Simulation summary

Task: estimate the MS-PBEl result for neutral V(S) (site 1 of 2) in La6As2SeS3 in C2/m, no. 12 (36 atoms/cell).
Answer: electronic DOS in a window of about ±0.4 eV centered on the Fermi energy 0.483 states/eV per atom

Task: estimate the r2SCAN result for I(S) (site 4 of 4) in 8H-ZnS in P6_3mc, no. 186 (3.12% I doping).
Answer: cell parameter a 3.826 Å, cell parameter along the c axis 25.10 Å, average bond length at the dopant site (4 nearest neighbors) 2.861 Å and relative change in volume per atom 1.634 %

Q: What does AM05 give for Cd(Ti) (site 2 of 2) in Al3Ti in I4/mmm, no. 139 (12.5% Cd doping)?
A: The electronic DOS in a window of about ±0.4 eV centered on the Fermi energy is 0.369 states/eV per atom.

Q: What does r2SCAN give for the (110) surface of Hf2PdAu3 in P4mm (4.9 Å film)?
A: The electronic DOS in a window of about ±0.2 eV centered on the Fermi energy is 0.658 states/eV per atom.